Calculated properties

With optB88-vdW//rev-vdW-DF2, we obtain for SiH₂I₂(ads) → SiH₂I(ads) + I(ads) on Si-terminated NbSi₂(101̄2), N(CH₃)₂-precovered at 3.9 nm⁻² (slab cell with a surface area of 1.53 nm²) (remark: the same calculation in rev-vdW-DF2 missed its lab check on clean surfaces' barriers; an adsorbed state may be short-lived; it may split as it lands; the layer rearranges into a higher form than its reference, and a lower one may exist; only an estimate, as no saddle converged) an activation energy (Ea) relative to the adsorbed reactant state of 0.84 eV. Calculations on the reaction AlI* → Al* + I* on Al-terminated Ni2Al3(10-11) with optB88-vdW//rev-vdW-DF2 (remark: the same calculation in rev-vdW-DF2 missed its lab check) yield an activation energy (Ea) relative to the adsorbed reactant state of 0.17 eV and an ETS relative to the gas-phase reactant of -2.14 eV. With rev-vdW-DF2, we obtain for the reaction Rh(cod)(Cp)* → Rh(cod)* + (Cp)* on Rh(211) (cod: 1,5-cyclooctadiene) (remark: this method missed its lab check; an adsorbate's ring lies on the surface, and has nearly left its metal) an activation energy (Ea) relative to the adsorbed reactant state of 0.24 eV. Calculations on CHCHCHCHC* → CCHCHCHC* + H* on Pt(111) with r²SCAN+rVV10//rev-vdW-DF2 (remark: the same calculation in rev-vdW-DF2 missed its lab check) yield an activation energy (Ea) relative to the adsorbed reactant state of 0.57 eV. With RPBE//rev-vdW-DF2, we obtain for the reaction Ni(CH₂CHCH₂)₂* → Ni(CH₂CHCH₂)* + CH₂CHCH₂* on Ni-terminated δ-Ni₂Si(100) (axes b < a < c) an activation energy (Ea) relative to the adsorbed reactant state of 0.32 eV. With r²SCAN+rVV10//rev-vdW-DF2, we obtain for the reaction Al(CH3CH(CH2)CH3)2(Me-amd)* → Al(CH3CH(CH2)CH3)2* + Me-amd* on Al-terminated NiAl(100) (Me-amd: N,N'-dimethylacetamidinate) (remark: the same calculation in rev-vdW-DF2 missed its lab check) an activation energy (Ea) relative to the adsorbed reactant state of 0.73 eV and an ETS relative to the gas-phase reactant of -2.63 eV. Calculations on RuCl₂(CO)₃* → RuCl₂(CO)₂* + CO* on Al-terminated RuAl(100) with 14.9 preadsorbed Al atoms/nm² (slab cell with a surface area of 1.07 nm²) with rev-vdW-DF2 (remark: this method missed its lab check on clean surfaces' barriers; it may split as it lands; the layer is metastable; only an estimate, as no saddle converged; further bonds break past the saddle) yield an activation energy (Ea) relative to the adsorbed reactant state of 0.87 eV. Calculations on the reaction MoO2I2* → MoOI2* + O* on Mo(321) precovered with 7.2 CO per nm² (1.11 nm² cell) with optB88-vdW//rev-vdW-DF2 (remark: the same calculation in rev-vdW-DF2 missed its lab check on clean surfaces' barriers; the layer rearranges into a higher form than its reference, and a lower one may exist; it may split as it lands; the saddle has no imaginary mode on a rigid slab; the surface itself rearranges) yield an activation energy (Ea) relative to the adsorbed reactant state of 0.28 eV. With r²SCAN+rVV10//rev-vdW-DF2, we obtain for the reaction H2* → 2 H* on Si-terminated IrSi(011) (axes b < a < c) precovered with 12.7 H per nm² (slab cell with a surface area of 1.57 nm²) (remark: the same calculation in rev-vdW-DF2 missed its lab check on clean surfaces' barriers; DFT didn't follow the whole path) an activation energy (Ea) relative to the adsorbed reactant state of 0.10 eV, an Ea,rev (from separately adsorbed products) of 0.75 eV and an ETS relative to the gas-phase reactant of 0.03 eV. With optB88-vdW//rev-vdW-DF2, we obtain for the reaction Ru(CH2CHCHCH2)(PhEt)* → Ru(PhEt)* + CH2CHCHCH2* on Ru(0001) precovered with 3.8 NH per nm² (1.59 nm² cell, PhEt: ethylbenzene) (remark: the same calculation in rev-vdW-DF2 missed its lab check on clean surfaces' barriers; a bond is so stretched that an adsorbate may be little more than its pieces; the barrier may be far too high, as the path may not begin at the reactant's lowest pose; DFT didn't follow the whole path) an activation energy (Ea) relative to the adsorbed reactant state of 0.75 eV. With r²SCAN+rVV10//rev-vdW-DF2, we obtain for the reaction IrCp(CO)2* → IrCp(CO)* + CO* on Ir(111) precovered with 3.7 NH per nm² (slab cell with a surface area of 1.61 nm²) (remark: the same calculation in rev-vdW-DF2 missed its lab check on clean surfaces' barriers; an adsorbate's ring lies on the surface, and has nearly left its metal; the layer has a lower arrangement that the search missed; the search may have missed a lower arrangement of the layer) an activation energy (Ea) relative to the adsorbed reactant state of 0.46 eV. With r²SCAN+rVV10//rev-vdW-DF2, we obtain for the reaction Al(CH3)(Cp)* → Al(Cp)* + CH3* on Al-terminated D023-ZrAl3(110) (remark: the same calculation in rev-vdW-DF2 missed its lab check) an activation energy (Ea) relative to the adsorbed reactant state of 0.05 eV. With optB88-vdW//rev-vdW-DF2, we obtain for the elementary step cyclo[CH(SiH₂)CHCHCHCH]_ads → cyclo[CH(SiH)CHCHCHCH]_ads + H_ads at the Si-terminated Mo₅Si₃(110) surface (remark: the same calculation in rev-vdW-DF2 missed its lab check) an activation energy (Ea) relative to the adsorbed reactant state of 0.53 eV. Calculations on Si₃H₈* → SiH₃SiHSiH₃* + H* on Ni-precovered, Si-terminated NiSi₂(111) (15.6 Ni/nm²) (slab cell with a surface area of 1.15 nm²) with RPBE//rev-vdW-DF2 (remark: an adsorbate has partly split; it may split as it lands; the barrier may be far too high, as the path may not begin at the reactant's lowest pose) yield an activation energy (Ea) relative to the adsorbed reactant state of 0.45 eV. Calculations on the reaction Ti(N(CH3)2)2Cl2* → Ti(N(CH3)2)Cl2* + N(CH3)2* on Si-terminated C54-TiSi2(111) precovered with 8.8 Cl per nm² (slab cell with a surface area of 1.36 nm²) with rev-vdW-DF2 (remark: this method missed its lab check on clean surfaces' barriers; the surface itself rearranges; the layer rearranges into a lower form than its reference; counts from the reactant's rearranged layer; the top may be too high, as its layer is in a higher form than the reactant's; the search may have missed a lower arrangement of the layer; may include a further rebuilding of the surface; DFT didn't follow the whole path) yield an activation energy (Ea) relative to the adsorbed reactant state of 3.73 eV. Calculations on the reaction SiH4* → SiH3* + H* on Si-terminated TaSi2(10-12) precovered with 6.5 I per nm² (1.53 nm² cell) with RPBE//rev-vdW-DF2 (remark: the surface itself rearranges; an adsorbed state may be short-lived; the barrier may be far too high, as the path may not begin at the reactant's lowest pose; the layer rearranges into a higher form than its reference, and a lower one may exist; the search may have missed a lower arrangement of the layer; getting through the layer probably has a higher barrier) yield an activation energy (Ea) relative to the adsorbed reactant state of 1.81 eV.